[HSE06 + transition-state theory with r²SCAN prefactors] oxygen vacancy (V_O) in amorphous indium gallium zinc oxide with In:Ga:Zn = 1:4:1, number of atoms: 174, sample index: 6 (remark: a learned potential made the glass; not checked against measurements; corrected for the glass's own relaxation): log D0 (base 10, D0 in cm²/s) from the Arrhenius relation D = D0 exp(-Ea/kT), q = +2, 100 to 400 °C = -1.0
[r²SCAN+rVV10] bare Rh(111) surface, band of the Ti-Cl stretch of Cl bonded to Ti (one mode per cell) at the reacting site before the step TiCl3* → TiCl2* + Cl* (earlier: TiCl4 dissociates at its bond to Cl), cell area 1.0 nm² (remark: not checked against measurements): out-of-plane IR intensity per cell = 33 km/mol
[DFT (PBEsol)] cobalt (space group Fm-3m, #225), freestanding [110]-oriented nanowire, 0.99 nm in diameter,, 18 atoms per unit cell, T = 300 K, transport along the wire axis, projected onto atomic spheres (remark: a lower magnetic state may have been missed): fraction of the ballistic conductance carried by undercoordinated atoms = 70.0 %
[harmonic transition-state theory on optB88-vdW//rev-vdW-DF2] reaction H2* → 2 H* on Mo(110) precovered with 1.7 PhMe per nm², surface cell area 1.75 nm² (remark: the same calculation in rev-vdW-DF2 missed its lab check on clean surfaces' barriers; the search may have missed a lower arrangement of the layer): 200 °C forward rate constant, log10(k/s⁻¹) = 13.0, 300 °C forward rate constant, log10(k/s⁻¹) = 13.0, 400 °C forward rate constant, log10(k/s⁻¹) = 13.0, log10(k_rev/s⁻¹) at 300 °C, per site at unit coverages = 4.3, log10 of the reactive uptake coefficient at 300 °C, excluding site blocking by the layer = 0.0
[r2SCAN meta-GGA] a-Al2O3 with OH (reconstructed), OH → Br at 0.9 nm⁻², recoil ejection of Br from the surface, Br atom 0.55 Å below the topmost atom, with 1 Br-Al bond to the surface, recoil along the outward surface normal, 1.11 nm² cell, 0 K (remark: a learned potential made the glass): bond length d_Br–Al to the substrate before the impulse = 2.34 Å, Bader partial charge on the recoil bromine atom before it is kicked = -0.78 e, average Bader charge on the bonded Al neighbours prior to recoil = 2.44 e
[DFT (PBEsol)] nickel (space group Fm-3m, #225), under (111)[1-10] shear, all other stress components relaxed (remark: not checked against measurements): engineering shear strain γm corresponding to the stress maximum = 14 %
[r²SCAN+rVV10] surface-fluorinated monoclinic ZrO2(-111) (F coverage: 18.0 atoms/nm²), ligand transfer F* + SiCl4 → Cl* + SiFCl3, which hands Cl to a top Zr atom (originally bonded to 5 F and 3 O; already with 1 Cl in place of as many F), 1.33 nm² surface cell (remark: this method missed its lab check on barriers; a higher saddle may lie on the way; the product has a lower form; the starting surface has a lower form; the surface is metastable, as it has a lower form): maximum energy climb along the path through desorption, from any state to a later one = 1.62 eV
[ωB97X-D3(BJ)] gaseous WO2(C2H5)2: dipole moment μ = 4.48 D
[HISS] monoclinic HfO2 (space group P21/c), C on O's site next to La on Hf's site, on the O site with 4 Hf neighbours at a mean 2.20 Å, net spin 0 μB at charge -1 and 1 μB at charge -2, in a metastable form at charge -1 (remark: a lower electronic state was found): generalised configuration coordinate offset ΔQ between the -1 and -2 charge states = 2.60 amu^½ Å, max. atomic displacement, -1/-2 = 0.15 Å
[r2SCAN meta-GGA] titanium-doped wurtzite ZnO (4.17% of the cation sites) with 4.17% compensating cation vacancies, 0 GPa, one Zn44Ti2O48 quasirandom supercell, lowest of the unconstrained ferroelectric switching paths found, 48 formula units (remark: not checked against measurements): polarization switching barrier = 40.5 meV per formula unit
[r2SCAN meta-GGA] 4H-silicon carbide (space group P6_3mc, #186), silicon-site boron neighboring the oxygen interstitial, 4H polytype, charge -1, Cs symmetry, local vibrational mode: the 4th highest of 5, in a phonon gap: kinetic energy fraction of the mode localized on a C neighbor at 1.73 Å from the defect B = 0.35, kinetic energy fraction of the mode localized on a C neighbor at 1.72 Å from the defect B = 0.22, fractional contribution of the defect's boron atom to the kinetic energy of the mode = 0.21, inclination to the c axis of the motion of the boron atom in the defect = 90 °
[HSE06 on r²SCAN geometries] silicon (space group Fd-3m, #227), interstitial K at the perfect 60° dislocation, Burgers vector 1/2⟨110⟩, line along ⟨110⟩, glide plane (111), core structure: glide set, with a 5/7 ring and its core atoms paired along the line, one defect per 15.4 Å of line (remark: not checked against measurements): lowest-formation-energy charge state in the dislocation core, EF at midgap = 1 e, ground-state charge of the defect in bulk material away from the dislocation, EF at the middle of the band gap = 1 e, ε(+1/-1) − E_VBM in the bulk = 0.87 eV
[rev-vdW-DF2] α-cristobalite SiO2(101) with a single-silanol density of 4.9 nm⁻², band of the O-H stretch of hydrogen-bonded OH bonded to Hf and Si (one mode per cell) at the reacting site before the step O-HfCl3* + glycol → O-HfCl2(OCH2CH2OH)* + HCl (earlier: HfCl4 binds at O-H and loses Cl as HCl), cell area 1.6 nm² (remark: such values missed their lab check in r2SCAN+rVV10): harmonic vibrational wavenumber ν̃ = 3392 cm-1
[HSE06 hybrid DFT] rhombohedral lanthanum aluminate, interstitial zinc (Zn_i) diffusion, path: the lowest for long-range travel, charge +2 (remark: rough, as the host's stress is far from linear; not checked against measurements): lowest eigenvalue of the saddle-point elastic dipole tensor relative to the orientation-averaged ground state (positive for lattice expansion) = -9.8 eV, second-largest eigenvalue of the migration dipole tensor P_sad − ⟨Pgs⟩, ground state averaged over its orientations, positive sign for dilation = -6.4 eV, highest principal value of the activation elastic dipole tensor (saddle point minus orientation-averaged ground state, positive for expansion) = 28.3 eV
[r2SCAN meta-GGA] CuAu-I ordered As2GaIn (space group P-4m2, #115), bromine interstitial, ordered alloy, lowest-energy configuration along the migration path (remark: a rival form or path lies close; not checked against measurements): relaxation volume for q = +1, EF at the VBM = 30.9 Å^3, defect relaxation volume in charge state +1 at EF = E_CBM = 46.3 Å^3
[r²SCAN-D4/SMD//B3LYP-D4] aqueous H2O2 etch step on an oxidized Ge nitride surface (cluster GeF3-NH2, Ge-N bond broken, O-O bond kept), microsolvated by 3 extra waters, 1 mol/L etchant, associative route (remark: this method missed its lab check): Gibbs free energy barrier at 25 °C (largest rise from the reactants or any preceding minimum) = 77.5 kJ/mol, log10(k_Eyring/s⁻¹) per bond at 25 °C with 1 mol/L etchant = -0.8
[HSE06 ΔSCF on r²SCAN+rVV10 geometries] bare β-Si3N4(0001), N atom (bonded to 2 C and W, and to Si of the surface; one of 2 alike) of intact adsorbed W(NtBu)2(NMe2)2, coverage 0.67 per nm² (remark: its lab check passed, but had no case like this; the surface is metastable, as it has a lower form; partly dissociated, with a bond stretched by over 18%): N 1s binding energy (referenced to the vacuum level of the adsorbate-free surface, calibrated to one measured line) = 404.87 eV, N 1s binding energy shift relative to the substrate peak = 2.21 eV
[r2SCAN meta-GGA] a-In–Ga–Zn–O with cation ratio In:Ga:Zn = 3:1:2, O atom (bonded to 1 In, 1 Ga and 1 Zn; 2.93 Å from the defect) at an O vacancy with one H 3.6 Å away (charge -1; as H on metal; the missing O was bonded to 3 In and 1 Ga; the metals nearest to the vacant site are Zn at 1.5 Å, Ga at 1.6 Å, In at 2.5 Å, Zn at 2.8 Å and Zn at 3.5 Å) (remark: not checked against measurements; a learned potential made the glass; it may ionize in a larger cell; metals trap two of the electrons, and in HSE06 such forms are almost never as stable as charge +1; without the cell's charged background, about 0.2 eV higher per unit of positive charge; with the core hole its sign may differ): initial-state O 1s core-level shift (CLS) from the mean O binding energy in the defect-free film = -0.08 eV, initial-state oxygen 1s core-electron binding energy minus that of the same atom without the defect = -0.24 eV
[r2SCAN meta-GGA] rhodium silicide (space group Pnma, #62), titanium diffusion via vacancies, substitutional on the Rh site, paired with a Rh vacancy, b < a < c setting: Q_Bader(Ti), lowest-energy state = 1.40 e, magnetic moment of Ti in the lowest-energy state = 0 μ_B, ground-state relaxation volume = -0.2 Å^3, minimum Ti-Si distance in the ground state = 2.50 Å, minimum Ti-Rh distance in the ground state = 2.66 Å
[r2SCAN meta-GGA] AlInP2 (space group P-4m2, #115), copper interstitial: net atomic charge of Cu from Bader analysis, defect charge state +1 = 0.29 e
[HSE06 hybrid DFT] monoclinic gallium oxide, gallium-site zinc neighboring gallium-site zirconium, lowest-energy configuration for each charge state (remark: not checked against measurements): relaxation volume of the defect with charge 0 = 12.2 Å^3, slope of the defect formation energy versus biaxial strain in the (001) plane (tensile positive) for charge state 0 = -187 meV/%, ∂E_form/∂ε for [100] uniaxial loading with free lateral relaxation, tensile strain positive, charge 0 = -44 meV/%
[r2SCAN meta-GGA] nickel disilicide (space group Fm-3m, #225), interstitial carbon (C_i) diffusion (remark: not checked against measurements): 3D migration energy barrier Em without zero-point correction = 0.53 eV, 3D migration energy barrier Em with zero-point correction = 0.50 eV
[r²SCAN+rVV10] bare AlN(10-10), C atom (in C4H12N2Sn; bonded to 3 H and N; C-N 1.44 Å; one of 2 alike) of reacted Sn(NMe2)4 (split into C4H12N2Sn (on Al and N), C2H6N (on Al and N) and C2H6N (on Al)), coverage 0.59 per nm² (remark: other products may be lower): shortest C–H bond length = 1.09 Å, longest C-H bond distance = 1.11 Å, vertical offset Δz from the highest non-H atom of the pre-adsorption surface = 3.3 Å
[HSE06 hybrid DFT] c-indium oxide, oxygen-site selenium, charge +1, spin 1/2, about C1 symmetry, nucleus: In with 6 O at 2.11 to 2.27 Å, 4.48 Å from the atom with the most spin (remark: this charge is never the stable one; rough, as it's sensitive to the k-mesh; the isotropic part lacks core polarization): smallest-magnitude principal value of the ¹¹⁵In hyperfine tensor = -35.5 MHz, principal ¹¹⁵In hyperfine coupling constant of intermediate magnitude = -56.1 MHz, largest-magnitude principal component of the indium-115 hyperfine interaction = -56.5 MHz
[harmonic transition-state theory on RPBE//rev-vdW-DF2] surface reaction CH4* → CH3* + H* on Al3Sc (111), Al/Sc-terminated, carrying 8.6 CH3 per nm² beforehand, surface cell area 1.16 nm² (remark: the reactant is unbound in this method, so this means little): 200 °C forward rate constant, log10(k/s⁻¹) = -14.4, 300 °C forward rate constant, log10(k/s⁻¹) = -10.2, 400 °C forward rate constant, log10(k/s⁻¹) = -7.2
[HSE06 on r²SCAN geometries] a-In–Ga–Zn–O with cation ratio In:Ga:Zn = 3:1:1, In atom (bonded to 5 O and 1 H; to 6 O without the defect; 2.04 Å from the defect) at an O vacancy holding one H (charge +1; as H on metal; the missing O was bonded to 4 In; nearest metals In at 2.1 Å, In at 2.2 Å, In at 2.6 Å, In at 2.6 Å and In at 3.7 Å) (remark: such values missed their lab check, which had only other elements; a learned potential made the glass): nuclear quadrupole interaction constant C_Q(¹¹⁵In) = 164 MHz
[DFT (PBEsol)] bare Ru(0001) surface, band of the skeletal bend at Si bonded to three C and three Ru (mixed with the symmetric Ru-Si stretch of Si bonded to three C and three Ru; Ru-C stretch of CH3 bonded to Ru and Si; one mode per cell) at the reacting site before the step SiMe3* → SiMe2* + Me* (earlier: SiMe3(NMe2) dissociates at its bond to NMe2), cell area 1.0 nm² (remark: such values missed their lab check in r2SCAN+rVV10): harmonic vibrational wavenumber ν̃ = 333 cm-1
[r2SCAN meta-GGA] SrF2 (space group Fm-3m), (110) surface, fluorite-type structure, 16.4 Å slab, relaxed in the 1×1 cell, cut between atomic planes 2.05 Å apart, with Sr and F outermost on both sides, for the Sr atom 1.96 Å below the outermost atom: outward displacement from the ideal bulk position = 0.08 Å, in-plane shift Δr∥ from the bulk lattice site = 0.00 Å, net Bader charge = 1.72 e, shortest strontium-fluorine distance = 2.484 Å
[optB88-vdW//rev-vdW-DF2] reaction CoH(PF3)4* → CoH(PF3)3* + PF3* on Co/Si-terminated CoSi(100) precovered with 3.8 I per nm², surface cell area 1.56 nm² (remark: the same calculation in rev-vdW-DF2 missed its lab check on clean surfaces' barriers; the search may have missed a lower arrangement of the layer; the clean surface's value is doubtful): transition-state destabilisation relative to the clean surface, both energies referenced to the gas (positive = less stable) = 0.75 eV
[PBEsol on r²SCAN geometries] niobium disilicide (space group P6_222, #180), interstitial rhodium (Rh_i) diffusion (remark: not checked against measurements): migration barrier Em (∥ [100]) = 1.71 eV, 3D migration barrier = 2.11 eV, formation energy of the highest transition state for Rh migration, referenced to bulk Rh = 3.74 eV
[PBEsol ΔSCF on HSE06 geometries] SiO2/GaN structure with polar interfaces, N atom (bonded to 1 Si at 1.77 Å and 3 Ga at 1.93 to 2.00 Å; bonded to the added Si; 1.6 Å into the GaN from the interface at the Ga face (0001) of GaN) at a Ga dangling bond (backed by three N) with Si in place of the Ga (charge +1; spin moment 1 μB; 0.9 Å into the GaN from the interface at the Ga face (0001) of GaN) in a stack (remark: atoms' shifts narrowly missed their lab check; one small model of the interface): ΔEB^initial(N 1s) vs. the same atom without the defect = 1.06 eV, N 1s ΔBE, final-state part (with defect minus without, same atom) = 0.00 eV
[r²SCAN+rVV10 on rescaled r²SCAN geometries] dinickel silicide (space group Pnma, #62), sulfur interstitial, alternative low-energy site, S coordinated by 4 Ni and 2 Si, host Si displaced off lattice sites, 1.04 Å from the nearest ideal Si site (remark: not checked against measurements; the small cell strains the interstitial, raising its energy): energy relative to the most stable r2SCAN site (S with 4 Ni and 2 Si neighbors) excluding zero-point energy = 0.16 eV